{"compound": "NbPtGe", "space_group": "No. 187", "method": "SevenNet-l3i5 (machine-learned potential)", "shear modulus (Hill average) [GPa]": 14.58, "Young's modulus (Hill average) [GPa]": 42.60, "elastic constant C11 [GPa]": 229.2, "elastic constant C12 [GPa]": 222.2, "elastic constant C13 [GPa]": 163.1, "elastic constant C33 [GPa]": 172.8}
{"compound": "Ir3CuZn4", "space_group": "No. 139", "method": "PET-OMat-S (machine-learned potential)", "elastic constant C44 [GPa]": 99.44, "Poisson's ratio (Hill average)": 0.345}
{"compound": "SrCaSb", "space_group": "No. 139", "method": "r2SCAN+D3(BJ)+SOC", "remark": "doubtful: it includes the strain energy of another functional's geometry", "formation energy [eV/atom]": -1.14}
{"compound": "BaIrRhP2", "space_group": "No. 119", "system": "(100) slab, slab thickness = 5.9 Å", "method": "HISS", "remark": "doubtful: it includes the strain energy of another functional's geometry", "surface energy [J/m2]": 1.14}
{"compound": "OsTlOCl4", "system": "arsenic atom occupying an oxygen lattice site (As_O) in a sheet, on 1 of 4 sublattice sites", "method": "PBEsol", "work function [eV]": 6.23}
{"compound": "YSc5S6", "space_group": "C2/m", "system": "neutral Sc vacancy (site 1 of 3), 36-atom cell, from the pure elements", "method": "PBEsol", "formation energy [eV]": 1.35}
{"compound": "Hf2Ta5MoC6", "space_group": "P1", "system": "neutral Ta vacancy (site 4 of 5), 28-atom cell", "method": "HSE06", "density of states within about 0.4 eV of the Fermi level [states/eV per atom]": 0.239}
{"compound": "WNi6Ga", "space_group": "No. 123", "method": "SevenNet-0 (machine-learned potential)", "volume [Å³/atom]": 11.7}